transition-state theory on optB88-vdW//r2SCAN+rVV10 (no better than guessing on published processes) predicts that the initial uptake of HfCl4 after the inhibitor butanal (100 Pa; a layer with a one-molecule gap in each cell wherever it stays) on clean Ru(0001) vs. amorphous SiO$_2$ with 4.1 OH/nm² (precursor supplied at 10 Pa) (remark: r2SCAN+rVV10 missed its lab check on sticking probabilities; first steps on ideal surfaces, not a film's selectivity; one patch of a glass that a learned potential made; the slab has a lower form; this approach missed its lab check on selectivity; uptake on Ru(0001) may be too high) has a log10 of the uptake rate on Ru(0001) over that on SiO2 (150 °C) of 0.0, a log10 of the uptake rate on Ru(0001) over that on SiO2 (250 °C) of 0.0 and a log10 of the uptake rate on Ru(0001) over that on SiO2 (350 °C) of 0.1. r²SCAN predicts that an In–C defect pair (In$_{Si}$–C$_{i}$) in elemental silicon-I (ground-state configuration in each charge state) has a relaxation volume (charge -1, Fermi level at the valence band top) of 18.1 Å³, a relaxation volume (charge -1, Fermi level at the conduction band bottom) of 20.9 Å³, a slope of the formation energy with tensile biaxial strain in the (001) plane (charge -1, Fermi level at the valence band top, minimum over orientations) of -226 meV/%, a slope of the formation energy with tensile biaxial strain in the (001) plane (charge -1, Fermi level at the valence band top, maximum over orientations) of 38 meV/%, a slope of the formation energy with tensile strain under uniaxial stress along [110] (charge -1, Fermi level at the valence band top, minimum over orientations) of -150 meV/% and a slope of the formation energy with tensile strain under uniaxial stress along [110] (charge -1, Fermi level at the valence band top, maximum over orientations) of 75 meV/%. r2SCAN+rVV10 predicts that a fully strained (unrelaxed in-plane) epitaxial Ir layer on Al(111) (remark: this method missed its lab check on wetting) has an energy per atom to add monolayer 1 from the unstrained bulk metal (negative if it wets) of -0.28 eV, an energy per atom to add monolayer 2 from the unstrained bulk metal of 0.74 eV, an energy per atom to add monolayer 3 from the unstrained bulk metal of 0.01 eV, a change in surface energy from the first monolayer, against the bulk metal of -0.64 J/m², a binding energy per atom of the first monolayer against free atoms (positive if bound) of 7.85 eV and an energy per atom to bury the first monolayer under the substrate's top layer of -0.91 eV. r2SCAN+rVV10 predicts that an unsupported 6-cation-layer (100) slab cleaved from ferroelectric o-HfO$_2$ (Pca21) (polar axis c, 1×2 cell, bare, doped with 2 N for O and 1 O vacancy per 51 Å² cell, dopants in the outermost cation layer) (remark: not checked against measurements; the doped film is only metastable; the k-mesh can miss a band edge) has an ionisation energy (face near the dopants) of 7.08 eV, an ionisation energy (far face) of 7.34 eV, an electron affinity (face near the dopants) of 3.10 eV, an electron affinity (far face) of 3.37 eV and a calculated band gap (counting any surface states) of 4.0 eV. scalar-relativistic CCSD(T) gives a free pair of neutral technetium and silver atoms (lowest-lying state found, measured from the free-atom dissociation limit) (remark: not checked against measurements) an interaction energy (2 Å apart) of 1.977 eV and an interaction energy (2.2 Å apart) of -0.004 eV. r2SCAN+rVV10 gives Ca/Zr co-substituted wurtzite AlN with cation-site fractions of 8.33% Ca and 8.33% Zr ((0001) film, biaxial strain ε = +3%, one quasi-random cation arrangement in an Al$_{40}$Ca$_4$Zr$_4$N$_{48}$ cell) a mean Born effective charge of N (perpendicular to c) of -2.65 e and a mean Born effective charge of N (along c) of -2.87 e. HISS predicts that Li on Ga's site in wurtzite GaN in P63mc (net spin 2 μB at charge 0 and 1 μB at charge -1) has a mass-weighted displacement ΔQ between the charge states (0/-1) of 1.92 amu^½ Å and a largest displacement of an atom between the charge states (0/-1) of 0.19 Å. scalar-relativistic ωB97M-V predicts that a free pair of neutral phosphorus and krypton atoms (lowest-lying state found, measured from the free-atom dissociation limit) (remark: not checked against measurements) has an interaction energy (1.8 Å apart) of 5.220 eV, an interaction energy (2 Å apart) of 2.867 eV, an interaction energy (2.2 Å apart) of 1.883 eV, an interaction energy (2.4 Å apart) of 1.504 eV, an interaction energy (2.6 Å apart) of 0.887 eV and an interaction energy (2.8 Å apart) of 0.474 eV.